Calculated properties

When a Co atom occupying a Hg lattice site in Be1 Hg1 S2 (space group #33) is calculated with r2SCAN with HSE06 band edges (remark: further charges may be stable), the transition level above valence band (+1/0) is 0.18 eV, the transition level below conduction band (+1/0) is 2.40 eV, the transition level above valence band (0/-1) is 2.44 eV and the transition level below conduction band (0/-1) is 0.13 eV. When Al9 Ni2 Sr1(20-21) (space group #191) (NiAl termination above 2 Al) is calculated with DFT (r2SCAN), the outer atoms move out from slab middle (Ni) is -0.17 Å and the outer atoms move out from slab middle (Al) is -0.27 Å. We ran r2SCAN with HSE06 band edges on O vacancy in ScGeSbO6 (space group P42nm) (site 4c at 0.21 0.21 0.83) (remark: further charges may be stable) and found that its unpaired electrons (charge +2) is 0.00, its unpaired electrons (charge +1) is 1 and its unpaired electrons (charge 0) is 0.00. We ran r2SCAN with HSE06 band edges on a vacancy on the Al sublattice in rhombohedral lanthanum aluminate (space group #167) (remark: further charges may be stable) and found that its zero phonon line (electron capture at charge +1) is 4.09 eV and its relaxation energy (electron capture at charge +1) is 3.44 eV. We ran DFT (r2SCAN) on C2 La1 Rh1(100) (space group #76) (Rh2C3 termination above La2C) and found that its tensile surface stress averaged over directions is -0.1 N/m. When the Hf-S pair (Hf_Si–S_O) in quartz (silica) (space group #154) is calculated with hybrid DFT (HSE06) (remark: Hf_Si–S_O(+3) may not be converged; S_O(+2) may not be converged; the host may rearrange around S_O(+2)), the binding energy (positive if they attract) (Hf_Si(0) + S_O(+2) + h⁺ → Hf_Si–S_O(+3)) is 2.54 eV. When Cr1 Cu1 S4 Sn1(110) (space group #74) (a half layer of Cu termination above S) is calculated with DFT (r2SCAN), the moment within spheres of topmost atoms (Cr) is 2.68 μB. When a vacancy on the N sublattice in Hf3 N2 O3 (space group #63) is calculated with DD-RSH-CAM (remark: further charges may be stable), the transition level above valence band (+3/+2) is 2.09 eV, the transition level below conduction band (+3/+2) is 3.32 eV, the transition level above valence band (+2/+1) is 2.58 eV, the transition level below conduction band (+2/+1) is 2.84 eV, the transition level above valence band (+1/-1) is 4.55 eV and the transition level below conduction band (+1/-1) is 0.86 eV.